* 2×1 Si(001) surface (clean except at the reaction site), band of the twist of SiH2 bonded to Ge and Si (one mode per cell) at the reacting site before the step SiH2* → SiH* + H* (bridging neighbouring atoms of two dimers in one row (Si and Ge)), cell area 2.4 nm²: r2SCAN+rVV10 (remark: not checked against measurements; this method's intensities are noisy on Si and Ge, and weak ones by twofold or more) surface-normal component of the infrared intensity per cell 0.1 km/mol
* α-cristobalite SiO2(101) with 4.9 single silanols per nm², band of the O-H stretch of weakly hydrogen-bonded OH bonded to Si (one mode per cell) at the reacting site after the step Mo(CO)6 → Mo(CO)5* + CO, 1.6 nm² cell: DFT (PBEsol) (remark: not checked against measurements; the product may have lower forms) surface-normal component of the infrared intensity per cell 42 km/mol